Task: estimate the HSE06 result for a F dopant on an O site next to an In dopant on a Hf site (F_O–In_Hf) in monoclinic HfO2 (P21/c) (net charge +1, electron spin 1/2, host O site with 3 bonds to Hf averaging 2.08 Å, symmetry close to C1).
Answer: net spin magnetization summed over all F sites 0.00 electrons, net spin magnetization summed over all Hf sites -0.03 electrons, net spin magnetization summed over all In sites 0.00 electrons and net spin magnetization summed over all O sites 1.03 electrons